DFT results

Within r2SCAN, PdZr2S4 (Pm) is found to have a hole mass in the heaviest direction of 2.11 mₑ, a holes' distance to the next band at their edge of 0.11 eV, an electrons' least distance to the next band, among the states near their edge of 0.29 eV, a holes' least distance to the next band, among the states near their edge of 0.10 eV, a mean mass of the heavier carrier in r2SCAN of 0.83 mₑ and a contrast between the electrons' and the holes' directions in r2SCAN of 8.4.
KCd(NO2)3 (R3) was studied in HSE06, where its theoretical least direct gap equals 4.14 eV.
Within the Wannier-Mott model (on r²SCAN's masses and permittivity), Cu2Ga2Se3S (Pm) is found to have a radius of the exciton by the Wannier-Mott model of 58.1 Å and a binding energy of the exciton by the Wannier-Mott model of 0.014 eV.
Within PBEsol+DMFT at 600 K with a fixed double counting, paramagnetic, gamma′-Fe4N (Pm-3m) (double counting: fixed, kelvin: 600) is found to have a paramagnet's gap by DMFT of 0.0 eV, a paramagnet's largest lasting local moment along one axis by DMFT of 2.7 μB and a largest instantaneous local moment along one axis by DMFT of 2.90 μB.
(H₃O)MgF₃ (R3) was studied in PBEsol, where its volume equals 8.0 Å³ per atom.
Cs₂NaPS₄ (C2) was studied in r²SCAN+rVV10, where its formation energy equals -1.14 eV per atom.
Within r²SCAN+D4, LuHgSeBr (Cmcm) is found to have a volume of 31.3 Å³ per atom.
TcOsB₂ (P-6m2) was studied in r2SCAN, where its density equals 12.44 g/cm³, its energy above competing phases equals 46 meV/atom, its cohesive energy equals 7.00 eV/atom and its states at Fermi level equals 0.39 per eV per atom.
Within r2SCAN, LiHf₆Be₂₂ (Fm-3m) is found to have a highest vibration at Γ, without the longitudinal shift of 650 cm⁻¹, a lowest optical vibration of 70 cm⁻¹ and a root-mean-square frequency of the vibrations of 447 cm⁻¹.
ordered Na₀.₅Li₁.₅SO₄ (P-3) was studied in r2SCAN, where its theoretical least direct gap equals 6.90 eV.
Rb2PdH4 (I4/mmm) was studied in r²SCAN+rVV10, where its formation energy equals -0.33 eV per atom.
LaIrSi₃ (I4mm) was studied in phonons alone in r²SCAN, at 300 K, where its mean free path of electrons at 300 K in r2SCAN equals 7.8 nm.